{"formula": "Y2V3O9", "sg": "P21", "xc": "r2SCAN+U", "calculated direct band gap [eV]": 0.66}